Computed values

A Cd-on-Sn substitution (CdSn) in rutile SnO2 [No. 136] (charge +1, spin 3/2, about C1 symmetry, nucleus: Sn with 6 O at 2.05 to 2.07 Å, 3.77 Å from the atom with the most spin, mean of 2 alike) was studied in DFT-HSE06 (remark: the isotropic part lacks core polarization), where its isotropic ¹¹⁹Sn hyperfine coupling constant A_iso equals 48.8 MHz and its ¹¹⁹Sn dipolar hyperfine coupling T (A∥ = a_iso + 2T) equals -1.06 MHz. The etch step (*N)2(*NH)SiH + HCl(g) → (*N)2(*NH)SiCl + H2(g) (HCl replacing H) on β-Si3N4(0001) with 6.0 Si-H and 6.0 NH per nm² (1.50 nm² cell) was studied in transition-state theory on HSE06-D3(BJ)//r2SCAN+rVV10 (remark: r2SCAN+rVV10 missed its lab check on barriers), where its decadic logarithm of the barrier-crossing frequency per vacant site in s⁻¹ from the gas at 1 Torr and 25 °C equals -17.2, its decadic logarithm of the barrier-crossing frequency per vacant site in s⁻¹ from the gas at 1 Torr and 250 °C equals -8.6, its decadic logarithm of the barrier-crossing frequency per vacant site in s⁻¹ from the gas at 1 Torr and 600 °C equals -3.9, its log base 10 of the per-second reaction rate constant of the adsorbed species at 25 °C equals -13.1, its log base 10 of the per-second reaction rate constant of the adsorbed species at 250 °C equals -2.2 and its log base 10 of the per-second reaction rate constant of the adsorbed species at 600 °C equals 3.6.